Simulation summary

* Hf(NEtMe)4 adsorbed on hydroxylated rutile SnO2(110), with 4.7 terminal OH and 4.7 bridging OH per nm², coverage 0.58 per nm², intact: r²SCAN+rVV10 (remark: the gap nearly closes, so it's sensitive to the cell and method; at best metastable, as a reacted form is lower in r2SCAN+rVV10) shortest Hf_ads–O_surf bond distance 2.25 angstrom, O-H(surf)···N hydrogen bond length (shortest, H···N) 1.81 angstrom, largest Δr(Hf–N) upon adsorption 0.102 angstrom, largest Δr(C–N) upon adsorption 0.020 angstrom, largest Δr(C–H) upon adsorption -0.011 angstrom